AlGa$_{2}$As$_{3}$ (Imm2, no. 44), +0.8% biaxial strain in the (001) plane by GGA-PBEsol → lattice constant a 4.059 Å, lattice constant b 12.17 Å, lattice constant c 5.636 Å, density 4.666 g/cm³, mean distance to the nearest neighbour 2.467 Å, shortest distance from Al to its first shell of neighbours 2.465 Å
Hf2Nb2VC5 (R3m) by GGA-PBEsol → lattice constant a 3.154 Å, lattice constant c 38.34 Å, density 9.857 g/cm³, mean distance to the nearest neighbour 2.209 Å, shortest distance from V to its first shell of neighbours 2.134 Å, longest distance from V to its first shell of neighbours 2.153 Å